Computed values

The In vacancy (V<sub>In</sub>) in InGaZnO<sub>4</sub> in P2/m, monoclinic (Ga and Zn ordered in rows, charge 0, spin 1/2, on the In site with 6 O at a mean 2.19 Å, about C1 symmetry, nucleus: In with 6 O at 2.08 to 2.39 Å, 3.13 Å from the atom with the most spin) was studied in r²SCAN on HSE06 geometries (remark: the state is in doubt), where its C<sub>Q</sub>(¹¹⁵In) equals 195 MHz and its site spin magnetisation (Voronoi-cell integration) equals -0.001 electrons.